4H-SiC (P63mc), B on Si's site next to Be on Si's site, 4H polytype, charge -1, on the Si site with 4 C at 1.89 to 1.90 Å, atom: B with 4 C at 1.61 to 1.96 Å, part of the defect; HSE06 ΔSCF on r2SCAN geometries (remark: such values missed their lab check, which had only other elements); B 1s core-level binding energy shift relative to substitutional B on the Si site in charge state -1 0.19 eV
Al(111) (clean surface), B atom (in B2H5; bonded to 4 H and B) of the adsorbed product of the step B2H6 → H* + B2H5* (B2H6 dissociates at its B-H bond), at a coverage of 0.91/nm²; PBEsol ΔSCF on r2SCAN+rVV10 geometries (remark: not checked against measurements; the product may have lower forms); B 1s binding energy shift with respect to B bound to 4 H and another B in gaseous B2H6 (adsorbate-free surface's work function added) -3.30 eV
OCH3-functionalized α-cristobalite SiO2(101) (4.9 groups/nm²), B atom (in BCl2; bonded to 2 Cl, and to O of the surface) of reacted BCl3 (split into BCl2 (on O) and CH3Cl (with CH3 from the slab, with no bond to the surface)), at a coverage of 0.61/nm²; HSE06 ΔSCF on r2SCAN+rVV10 geometries (remark: not checked against measurements; other products may be lower); B 1s chemical shift referenced to the boron atom bonded to 3 Cl in the free BCl3 molecule -1.85 eV
h-boron nitride, complex of hydrogen in an interstitial position and a nitrogen vacancy, at the measured lattice, charge 0, atom: B with 2 N at 1.44 to 1.51 Å, 1.3 Å from the defect; PBEsol ΔSCF on r2SCAN geometries (remark: such values missed their lab check, which had only other elements); E_B(B 1s) − E_B(B 1s, perfect crystal) 0.00 eV